Simulation summary

compound  space group  case  functional  density of electronic states g(E) within roughly 0.2 eV on either side of the Fermi level [states/eV per atom]  directionally averaged bare plasma frequency [eV]  free-carrier plasma energy in the ab plane [eV]  Drude plasma energy ħω_p along the c axis [eV]  orientationally averaged ρλ figure of merit [10⁻¹⁶ Ω m²]  product of resistivity and electron mean free path in the ab plane [10⁻¹⁶ Ω m²]
YPd2AlGa2  P-3m1  on the lattice of YPd2ZnGa2  DFT (PBEsol)  0.462  5.322  5.498  4.952  11.52  10.87